Calculated properties

- tetragonal ZnNi5P in P4/mmm: DFT (PBEsol) density of states within about 0.4 eV of the Fermi level 0.984 states/eV per atom
- Sr2AgZn4Ga3 in C222: DFT (PBEsol) density of states within about 0.4 eV of the Fermi level 0.435 states/eV per atom
- YPd3AuB in P-31m, neutral B vacancy, 36-atom cell: DFT (PBEsol) density of states within about 0.4 eV of the Fermi level 0.351 states/eV per atom
- tetragonal Ir3Ti2Ca in P4/mmm: DFT (PBEsol) (remark: doubtful) density of states within about 0.4 eV of the Fermi level 0.578 states/eV per atom
- monoclinic Bi2IrO6 in Pc, Sn atom occupying a Bi lattice site (site 2 of 2), doped with 25% tin: optB86b-vdW density of states within about 0.4 eV of the Fermi level 0.429 states/eV per atom
- monoclinic Nb3Ta3Hf2C8 in C2/m, N atom occupying a C lattice site (next to 1 Hf, 2 Nb and 3 Ta), doped with 12.5% nitrogen: BLYP density of states within about 0.4 eV of the Fermi level 0.300 states/eV per atom
- Ti5As2S in Pbam, P substituting for S, 1 in 4: DFT (PBEsol) density of states within about 0.4 eV of the Fermi level 0.738 states/eV per atom
- L12 TiIr3 in Pm-3m, In substituting for Ir, 1 in 24: DFT (PBEsol) density of states within about 0.4 eV of the Fermi level 0.674 states/eV per atom
- tetragonal InPt4La2Si3 in P-4m2, neutral Si monovacancy (4-fold site), 30 atoms/cell: BEEF-vdW density of states within about 0.4 eV of the Fermi level 0.599 states/eV per atom
- monoclinic TiNb2C3 in C2/m, neutral C monovacancy (site 1 of 2), 36 atoms/cell: hybrid DFT (HSE06) density of states within about 0.4 eV of the Fermi level 0.244 states/eV per atom
- Hf2Zr2Ti3N7 in R3m, O substituting for N (site 2 of 7), 4.76% O: hybrid DFT (HSE06) density of states within about 0.4 eV of the Fermi level 0.295 states/eV per atom
- ZnAl in P4/nmm, neutral Zn-on-Al antisite, 32-atom cell: DFT (r2SCAN) (remark: doubtful) density of states within about 0.4 eV of the Fermi level 0.322 states/eV per atom